1. MnPd2Li (Fm-3m), (110) surface, 8.5 Å film: r2SCAN (remark: doubtful: it includes the strain energy of another functional's geometry) surface energy 1.31 J/m2
2. RuNbO4 (Cmmm), (100) surface, 13.0 Å film: SevenNet-0 (machine-learned potential) surface energy 1.08 J/m2
3. MnTe2 (manganese ditelluride) (Pa-3), (0 0 1) slab, slab thickness = 9.6 Å: PBE surface energy 0.32 J/m2
4. CdNa2Pb (F-43m), (1 1 0) slab, slab thickness = 10.6 Å: r²SCAN+SOC (remark: doubtful: it includes the strain energy of another functional's geometry) surface energy 0.38 J/m2
5. D023 zirconium trialuminide (I4/mmm), (1 0 0) slab, slab thickness = 4.0 Å: r2SCAN surface energy 1.80 J/m2
6. CoNbPb (F-43m), (1 1 0) slab, slab thickness = 10.6 Å: PBEsol surface energy 2.03 J/m2
7. TaW (Cmmm), (0 1 0) slab, slab thickness = 9.3 Å: SevenNet-0 (machine-learned potential) surface energy 2.67 J/m2
8. AlGaO3 (R-3), (0001) slab, slab thickness = 4.5 Å: PBE+D4 (remark: doubtful: it includes the strain energy of another functional's geometry) surface energy 1.44 J/m2
9. hcp Ru (P63/mmc), (10-10) surface, 7.0 Å film: LDA surface energy 3.55 J/m2
10. Co3Fe2 (I4/mmm), (0 0 1) slab, slab thickness = 21.3 Å: MEAM (force field) surface energy 2.74 J/m2
11. FePt2Ni (P4/mmm), (110) surface, 5.8 Å film: PBE surface energy 2.07 J/m2
12. Ag (silver) (Fm-3m), (0 0 1) slab, slab thickness = 18.2 Å: SCC-DFTB (tight binding) surface energy 1.18 J/m2 [experiment: Ag (Fm-3m): mean surface energy 1.1 J/m²]